| formula | space group | system | theory | remark | result | lab value |
|---|---|---|---|---|---|---|
| TiVSi (titanium vanadium silicide) | P4/nmm | - | MACE-MPA-0 (machine-learned potential) | - | cell volume per atom 14 A^3/atom | - |
| NbS2 (niobium(IV) sulfide) | R-3m | at 1.5 GPa | HSE06+D3(BJ) | - | calculated bandgap 0.0 eV | NbS2 (2H, P63/mmc) at ambient pressure: band gap = 0 eV (a metal, no gap) |
| NbPt | Pmma | - | AM05 | - | average DOS within approximately ±0.2 eV of the Fermi level 0.857 states/eV per atom; average electron speed at the Fermi level 4.022 10⁵ m/s | - |
| Ag2 Ga1 S1 Sc1 Se3 | P1 | - | r2SCAN | - | cell volume per atom 25 A^3/atom | - |
| Ag1 Cd1 Na1 S4 Sn1 | I-4 | - | vdW-DF3-opt2 | - | cell volume per atom 25 A^3/atom | - |
| intermetallic IrAgSn4 | P4/mmm | - | PBEsol | - | cell volume per atom 23 A^3/atom | - |
| LuNbO4 (lutetium orthoniobate) | Cmcm | - | SevenNet-0 (machine-learned potential) | without LO-TO splitting | ω_max(Γ) 871 cm⁻¹ | - |
| Ba2Sc2O5 (barium scandium oxide) | P4/mmm | at 3 GPa | HSE06 | - | calculated E_g^dir 2.987 eV | - |